Computed values

With r2SCAN+rVV10, we obtain for the band of the bend of CH bonded to two C and Ru (mixed with the C-C stretch of CH bonded to two C and Ru; the 4th highest in wavenumber of 5 such; 2 modes per cell) at the reacting site after the step O-H* + RuCp2 → O-Ru(C5H5)* + CpH on hydroxylated α-cristobalite SiO2(101) (single silanols, 4.9 OH/nm²) (cell area 1.6 nm²) (remark: not checked against measurements; the product may have lower forms) an IR intensity per cell with the field normal to the surface of 0.9 km/mol.
With rev-vdW-DF2, we obtain for the band of the wag of SiH2 bonded to two Si (one mode per cell) at the reacting site before the step H* + H* → H2(g) (with both atoms from the first of two neighbouring top atoms that aren't dimerised (SiH-H and GeH-H); each site atom also has an outer H) on Si(001)-(2×1):H surface (cell area 2.4 nm²) (remark: not checked against measurements) an IR intensity per cell with the field normal to the surface of 0.0 km/mol.